{"formula": "Mn3FeZn2Al2", "sg": "Fmmm", "xc": "PBEsol+DMFT", "largest lasting moment of a d shell in the paramagnet [μB]": 2.670, "largest instantaneous moment of a d shell [μB]": 3.026}
{"formula": "BaVNiP2", "sg": "I-4m2", "case": "-1% equibiaxial strain in (001)", "xc": "PBEsol+DMFT", "largest lasting moment of a d shell in the paramagnet [μB]": 0.741, "largest instantaneous moment of a d shell [μB]": 1.978, "mass enhancement of the quasiparticles": 1.664}
{"formula": "HfTiVSe6", "sg": "Cm", "case": "ε_[010] = -1.5%, uniaxial", "xc": "PBEsol+DMFT", "largest lasting moment of a d shell in the paramagnet [μB]": 1.123, "largest instantaneous moment of a d shell [μB]": 2.035, "mass enhancement of the quasiparticles": 1.831}
{"formula": "TiNb2CrN4", "sg": "R3m", "xc": "PBEsol+DMFT", "largest lasting moment of a d shell in the paramagnet [μB]": 2.035, "largest instantaneous moment of a d shell [μB]": 2.521}
{"formula": "CrPt7", "sg": "I4/mmm", "case": "ε_[001] = +1.5%, uniaxial", "xc": "PBEsol+DMFT", "largest lasting moment of a d shell in the paramagnet [μB]": 3.392, "largest instantaneous moment of a d shell [μB]": 3.661}
{"formula": "VSi2C3", "sg": "Cmc2_1", "xc": "PBEsol+DMFT", "largest lasting moment of a d shell in the paramagnet [μB]": 0.498, "largest instantaneous moment of a d shell [μB]": 1.779, "mass enhancement of the quasiparticles": 1.437}
{"formula": "Nb3Al4", "sg": "I4/mmm", "xc": "PBEsol+DMFT", "largest lasting moment of a d shell in the paramagnet [μB]": 0.221, "largest instantaneous moment of a d shell [μB]": 1.746, "mass enhancement of the quasiparticles": 1.106}
{"formula": "Fe4Ni3", "sg": "I4/mmm", "case": "ε_[001] = -3.6%, uniaxial", "xc": "PBEsol+DMFT", "largest lasting moment of a d shell in the paramagnet [μB]": 1.980, "largest instantaneous moment of a d shell [μB]": 2.481, "mass enhancement of the quasiparticles": 3.921}
{"formula": "MoRh3Co2", "sg": "P-6m2", "xc": "PBEsol+DMFT", "largest lasting moment of a d shell in the paramagnet [μB]": 1.132, "largest instantaneous moment of a d shell [μB]": 1.780, "mass enhancement of the quasiparticles": 2.412}
{"formula": "Mn5Co6Ga", "sg": "Cmmm", "xc": "PBEsol+DMFT", "largest lasting moment of a d shell in the paramagnet [μB]": 3.224, "largest instantaneous moment of a d shell [μB]": 3.453}
{"formula": "Sr4Ni3P", "sg": "Pmm2", "xc": "PBEsol+DMFT", "largest lasting moment of a d shell in the paramagnet [μB]": 0.109, "largest instantaneous moment of a d shell [μB]": 0.914, "mass enhancement of the quasiparticles": 1.298}
{"formula": "Hf4MnFe3", "sg": "P4/mmm", "case": "under an applied pressure of 8 GPa", "xc": "PBEsol+DMFT", "largest lasting moment of a d shell in the paramagnet [μB]": 0.485, "largest instantaneous moment of a d shell [μB]": 1.875, "mass enhancement of the quasiparticles": 1.418}
{"formula": "Pb2HfNbO6", "sg": "P4/mmm", "case": "P4/mmm configuration, 33% heteroatomic pairs", "xc": "PBEsol+DMFT", "largest lasting moment of a d shell in the paramagnet [μB]": 0.390, "largest instantaneous moment of a d shell [μB]": 1.483, "mass enhancement of the quasiparticles": 1.365}
{"formula": "MnFePd2Ni4", "sg": "Pmm2", "xc": "PBEsol+DMFT", "largest lasting moment of a d shell in the paramagnet [μB]": 3.725, "largest instantaneous moment of a d shell [μB]": 3.854}
{"formula": "CaCr2O5", "sg": "P21/m", "case": "on the lattice of SrCr2O5", "xc": "PBEsol+DMFT", "largest lasting moment of a d shell in the paramagnet [μB]": 1.920, "largest instantaneous moment of a d shell [μB]": 2.301}
{"formula": "LaMo2SiGeC", "sg": "P4mm", "xc": "PBEsol+DMFT", "largest lasting moment of a d shell in the paramagnet [μB]": 0.137, "largest instantaneous moment of a d shell [μB]": 1.727, "mass enhancement of the quasiparticles": 1.108}
{"formula": "PdNi4Ag", "sg": "F-43m", "case": "at the lattice parameters of PdCu4Ag", "xc": "PBEsol+DMFT", "largest lasting moment of a d shell in the paramagnet [μB]": 0.619, "largest instantaneous moment of a d shell [μB]": 1.034, "mass enhancement of the quasiparticles": 4.788}
{"formula": "BaRuO4", "sg": "I4_1/a", "xc": "PBEsol+DMFT", "remark": "not the ground state", "largest lasting moment of a d shell in the paramagnet [μB]": 1.281, "largest instantaneous moment of a d shell [μB]": 1.959}
{"formula": "VPt3Se6Te2", "sg": "P3m1", "xc": "PBEsol+DMFT", "largest lasting moment of a d shell in the paramagnet [μB]": 2.090, "largest instantaneous moment of a d shell [μB]": 2.508}
{"formula": "CrIr2", "sg": "Cm", "xc": "PBEsol+DMFT", "largest lasting moment of a d shell in the paramagnet [μB]": 0.381, "largest instantaneous moment of a d shell [μB]": 2.108, "mass enhancement of the quasiparticles": 1.242}
{"formula": "HfCr6P4", "sg": "P-6m2", "xc": "PBEsol+DMFT", "largest lasting moment of a d shell in the paramagnet [μB]": 0.763, "largest instantaneous moment of a d shell [μB]": 2.090, "mass enhancement of the quasiparticles": 1.600}
{"formula": "Co2Se3", "sg": "P2_1/m", "xc": "PBEsol+DMFT", "largest lasting moment of a d shell in the paramagnet [μB]": 0.162, "largest instantaneous moment of a d shell [μB]": 1.368, "mass enhancement of the quasiparticles": 1.281}
{"formula": "pyrochlore Y2Mo2O7", "case": "+2% (001) biaxial strain, out-of-plane dimension fixed", "xc": "PBEsol+DMFT", "largest lasting moment of a d shell in the paramagnet [μB]": 1.720, "largest instantaneous moment of a d shell [μB]": 2.168, "mass enhancement of the quasiparticles": 4.651}
{"formula": "Co2Pt3Ni2", "sg": "I4mm", "case": "ε_[110] = +1.2%, uniaxial", "xc": "PBEsol+DMFT", "largest lasting moment of a d shell in the paramagnet [μB]": 1.411, "largest instantaneous moment of a d shell [μB]": 1.826, "mass enhancement of the quasiparticles": 2.903}